Computed values

## initially bare monoclinic ZrO2(-111), after replacing 5.3 O per nm² by S, reaction O(surface) + H2S(g) → S(surface) + H2O(g), 1.33 nm² cell
RPBE//r2SCAN+rVV10 results
remark: not checked against measurements
integral reaction energy at this coverage, averaged from zero coverage: 0.28 eV
interval-averaged reaction energy (coverage from 3.0/nm² to the current coverage): 0.66 eV

## initially bare Ru(0001), after adsorbing 5.3 F per nm², reaction F(g) → F(surface), 0.76 nm² cell
RPBE//r2SCAN+rVV10 results
remark: r2SCAN+rVV10 missed its lab check
integral reaction energy at this coverage, averaged from zero coverage: -3.69 eV

## HCl-exposed a-HfO₂ (initially 6.7 OH/nm²), HCl uptake 3.3 nm⁻², reaction HCl(g) → HCl(surface, split or whole), 1.20 nm² cell
r2SCAN+rVV10 results
remark: not checked against measurements; a rebuilt layer, which a real surface needn't reach; one patch of a glass that a learned potential made
integral reaction energy at this coverage, averaged from zero coverage: -1.49 eV
interval-averaged reaction energy (coverage from 1.7/nm² to the current coverage): -1.40 eV

## OH-bearing a-InGaZnO₄ + 0.9 HCl(ads)/nm² in a rearranged geometry, reaction HCl(g) → HCl(surface, split or whole), 1.16 nm² cell
RPBE//r2SCAN+rVV10 results
remark: not checked against measurements; a rebuilt layer, which a real surface needn't reach; one patch of a glass that a learned potential made
integral reaction energy at this coverage, averaged from zero coverage: -1.35 eV

## bare Ni(111) following sulfur adsorption, 6.4 × 10¹⁴ cm⁻² S added, reaction S(g) → S(surface), 0.62 nm² cell
rev-vdW-DF2//r2SCAN+rVV10 results
remark: r2SCAN+rVV10 missed its lab check; its electronic state is in doubt
integral reaction energy at this coverage, averaged from zero coverage: -5.12 eV

## (2×1)-reconstructed Si(100) with OH/H-capped dimers (one of each per dimer, every OH on the same side of the row) after OH→F exchange of 1.7 per nm², reaction OH(surface) + 1/2 F2(g) → F(surface) + 1/2 O2(g) + 1/2 H2(g), 1.18 nm² cell
r2SCAN+rVV10 results
remark: this method missed its lab check on metals
integral reaction energy at this coverage, averaged from zero coverage: -0.69 eV

## bare Pt(111) following bromine adsorption, 1.2 × 10¹⁴ cm⁻² Br added, reaction HBr(g) → Br(surface) + 1/2 H2(g), 0.80 nm² cell
RPBE//r2SCAN+rVV10 results
remark: r2SCAN+rVV10 missed its lab check; r2SCAN+rVV10's magnetism here may be an artefact
integral reaction energy at this coverage, averaged from zero coverage: -0.48 eV

## bare Al(110) following iodine adsorption, 8.9 × 10¹⁴ cm⁻² I added, reaction HI(g) → I(surface) + 1/2 H2(g), 0.90 nm² cell
rev-vdW-DF2//r2SCAN+rVV10 results
remark: r2SCAN+rVV10 missed its lab check; a rebuilt layer, which a real surface needn't reach
integral reaction energy at this coverage, averaged from zero coverage: -1.40 eV

## initially bare Si0.5Ge0.5(100), with buckled dimers (p(2×2)), after adsorbing 8.2 Br per nm², reaction 1/2 Br2(g) → Br(surface), 1.23 nm² cell
HSE06//r2SCAN+rVV10 results
remark: r2SCAN+rVV10 missed its lab check on metals; a rebuilt layer, which a real surface needn't reach; one random arrangement of the alloy
integral reaction energy at this coverage, averaged from zero coverage: -1.66 eV
interval-averaged reaction energy (coverage from 6.5/nm² to the current coverage): -0.33 eV

## initially bare rutile SnO2(110), after replacing 0.8 O per nm² by 2 Cl each, reaction O(surface) + 2 HCl(g) → 2 Cl(surface) + H2O(g), 1.29 nm² cell
RPA@PBEsol//r2SCAN+rVV10 results
remark: not checked against measurements; sensitive to the slab's thickness
integral reaction energy at this coverage, averaged from zero coverage: -2.08 eV

## initially bare Cu(110), after adsorbing 1.4 F per nm², reaction 1/2 F2(g) → F(surface), 0.72 nm² cell
RPBE//r2SCAN+rVV10 results
remark: r2SCAN+rVV10 missed its lab check
integral reaction energy at this coverage, averaged from zero coverage: -2.88 eV

## a-TiO₂(101) (a = anatase), initially bare, with 0.9 O per nm² each replaced by 2 Br, reaction O(surface) + 2 HBr(g) → 2 Br(surface) + H2O(g), 1.16 nm² cell
RPBE//r2SCAN+rVV10 results
remark: not checked against measurements
integral reaction energy at this coverage, averaged from zero coverage: -0.34 eV